Calculated properties

r²SCAN shifted to the HSE06 gap gives AlGaPt₂Ti₂Li₂ (P4̄m2, No. 115) a long-wavelength refractive index of 4.11, an electronic dielectric constant of 16.9, a refractive index n (λ = 589 nm) of 6.42, a birefringence Δn at long wavelengths of 0.002, a double refraction for 589 nm light of 0.041 and a direct absorption onset at α = 1 μm⁻¹ of 2.08 eV.